Simulation summary

Within a learned potential, harmonic, on a structure that the potential relaxed and DFT didn't, PdH (Fm-3m) is found to have a MLIP-predicted lowest ω_opt(Γ) (< 0 if imaginary) of 233 1/cm, a highest Γ-point phonon frequency without LO-TO splitting (machine-learning potential) of 233 1/cm, a lowest vibrational wavenumber among modes that double the unit cell (machine-learned force field, negative when imaginary) of 88 1/cm, a largest imaginary phonon frequency from a machine-learning potential (given as negative, 0 if none) of 0 1/cm, a highest phonon frequency from a machine-learned interatomic potential of 699 1/cm and an average vibrational frequency calculated with a machine-learned force field of 241 1/cm. Within a learned potential, harmonic, on a structure that the potential relaxed and DFT didn't, La2CBr (P63/mmc) is found to have a MLIP-predicted lowest ω_opt(Γ) (< 0 if imaginary) of 44 1/cm, a highest Γ-point phonon frequency without LO-TO splitting (machine-learning potential) of 363 1/cm, a lowest vibrational wavenumber among modes that double the unit cell (machine-learned force field, negative when imaginary) of 28 1/cm, a largest imaginary phonon frequency from a machine-learning potential (given as negative, 0 if none) of 0 1/cm, a highest phonon frequency from a machine-learned interatomic potential of 402 1/cm and an average vibrational frequency calculated with a machine-learned force field of 171 1/cm. HfTi (P-6m2) was studied in a learned potential, harmonic, on a structure that the potential relaxed and DFT didn't, where its MLIP-predicted lowest ω_opt(Γ) (< 0 if imaginary) equals 123 1/cm, its highest Γ-point phonon frequency without LO-TO splitting (machine-learning potential) equals 154 1/cm, its lowest vibrational wavenumber among modes that double the unit cell (machine-learned force field, negative when imaginary) equals 57 1/cm, its largest imaginary phonon frequency from a machine-learning potential (given as negative, 0 if none) equals -41 1/cm and its highest phonon frequency from a machine-learned interatomic potential equals 256 1/cm. Within a learned potential, harmonic, on a structure that the potential relaxed and DFT didn't, K2Ni3Te4 (Fmmm) is found to have a MLIP-predicted lowest ω_opt(Γ) (< 0 if imaginary) of 63 1/cm, a highest Γ-point phonon frequency without LO-TO splitting (machine-learning potential) of 270 1/cm, a lowest vibrational wavenumber among modes that double the unit cell (machine-learned force field, negative when imaginary) of 18 1/cm, a largest imaginary phonon frequency from a machine-learning potential (given as negative, 0 if none) of 0 1/cm, a highest phonon frequency from a machine-learned interatomic potential of 271 1/cm and an average vibrational frequency calculated with a machine-learned force field of 129 1/cm. Within a learned potential, harmonic, on a structure that the potential relaxed and DFT didn't, Cs2AgGaF6 (R-3m) is found to have a MLIP-predicted lowest ω_opt(Γ) (< 0 if imaginary) of -32 1/cm, a highest Γ-point phonon frequency without LO-TO splitting (machine-learning potential) of 584 1/cm, a lowest vibrational wavenumber among modes that double the unit cell (machine-learned force field, negative when imaginary) of -32 1/cm, a largest imaginary phonon frequency from a machine-learning potential (given as negative, 0 if none) of -32 1/cm and a highest phonon frequency from a machine-learned interatomic potential of 584 1/cm. GeOs2Se2S (P21) (element: Ge) was studied in a learned potential, harmonic, on a structure that the potential relaxed and DFT didn't, where its MLIP-predicted lowest ω_opt(Γ) (< 0 if imaginary) equals 111 1/cm, its highest Γ-point phonon frequency without LO-TO splitting (machine-learning potential) equals 358 1/cm, its lowest vibrational wavenumber among modes that double the unit cell (machine-learned force field, negative when imaginary) equals 74 1/cm, its largest imaginary phonon frequency from a machine-learning potential (given as negative, 0 if none) equals 0 1/cm, its highest phonon frequency from a machine-learned interatomic potential equals 360 1/cm and its average vibrational frequency calculated with a machine-learned force field equals 221 1/cm. Na2Cu2Sn15 (F-43m) (element: Na) was studied in a learned potential, harmonic, on a structure that the potential relaxed and DFT didn't, where its MLIP-predicted lowest ω_opt(Γ) (< 0 if imaginary) equals -14 1/cm, its highest Γ-point phonon frequency without LO-TO splitting (machine-learning potential) equals 187 1/cm, its lowest vibrational wavenumber among modes that double the unit cell (machine-learned force field, negative when imaginary) equals -26 1/cm, its largest imaginary phonon frequency from a machine-learning potential (given as negative, 0 if none) equals -26 1/cm and its highest phonon frequency from a machine-learned interatomic potential equals 188 1/cm. AuCdP (F-43m) was studied in a learned potential, harmonic, on a structure that the potential relaxed and DFT didn't, where its MLIP-predicted lowest ω_opt(Γ) (< 0 if imaginary) equals -105 1/cm, its highest Γ-point phonon frequency without LO-TO splitting (machine-learning potential) equals 134 1/cm, its lowest vibrational wavenumber among modes that double the unit cell (machine-learned force field, negative when imaginary) equals -28 1/cm, its largest imaginary phonon frequency from a machine-learning potential (given as negative, 0 if none) equals -105 1/cm and its highest phonon frequency from a machine-learned interatomic potential equals 274 1/cm. LuAu2 (I4/mmm) was studied in a learned potential, harmonic, on a structure that the potential relaxed and DFT didn't, where its MLIP-predicted lowest ω_opt(Γ) (< 0 if imaginary) equals 90 1/cm, its highest Γ-point phonon frequency without LO-TO splitting (machine-learning potential) equals 139 1/cm, its lowest vibrational wavenumber among modes that double the unit cell (machine-learned force field, negative when imaginary) equals 38 1/cm, its largest imaginary phonon frequency from a machine-learning potential (given as negative, 0 if none) equals 0 1/cm, its highest phonon frequency from a machine-learned interatomic potential equals 154 1/cm and its average vibrational frequency calculated with a machine-learned force field equals 95 1/cm. Within a learned potential, harmonic, on a structure that the potential relaxed and DFT didn't, BaPt2Al2 (I4/mmm) is found to have a MLIP-predicted lowest ω_opt(Γ) (< 0 if imaginary) of 97 1/cm, a highest Γ-point phonon frequency without LO-TO splitting (machine-learning potential) of 298 1/cm, a lowest vibrational wavenumber among modes that double the unit cell (machine-learned force field, negative when imaginary) of 47 1/cm, a largest imaginary phonon frequency from a machine-learning potential (given as negative, 0 if none) of 0 1/cm, a highest phonon frequency from a machine-learned interatomic potential of 329 1/cm and an average vibrational frequency calculated with a machine-learned force field of 161 1/cm. Within PET-MAD, harmonic (on a structure that the potential relaxed and DFT didn't), IrSCl (Pmmn) is found to have a MLIP-predicted lowest ω_opt(Γ) (< 0 if imaginary) of 85 1/cm, a highest Γ-point phonon frequency without LO-TO splitting (machine-learning potential) of 406 1/cm, a lowest vibrational wavenumber among modes that double the unit cell (machine-learned force field, negative when imaginary) of 19 1/cm, a largest imaginary phonon frequency from a machine-learning potential (given as negative, 0 if none) of 0 1/cm, a highest phonon frequency from a machine-learned interatomic potential of 442 1/cm and an average vibrational frequency calculated with a machine-learned force field of 228 1/cm. Within a learned potential, harmonic, on a structure that the potential relaxed and DFT didn't, Rb3ZrF7 (P4/mbm) (element: Rb) is found to have a MLIP-predicted lowest ω_opt(Γ) (< 0 if imaginary) of -44 1/cm, a highest Γ-point phonon frequency without LO-TO splitting (machine-learning potential) of 608 1/cm, a lowest vibrational wavenumber among modes that double the unit cell (machine-learned force field, negative when imaginary) of -51 1/cm, a largest imaginary phonon frequency from a machine-learning potential (given as negative, 0 if none) of -51 1/cm and a highest phonon frequency from a machine-learned interatomic potential of 609 1/cm.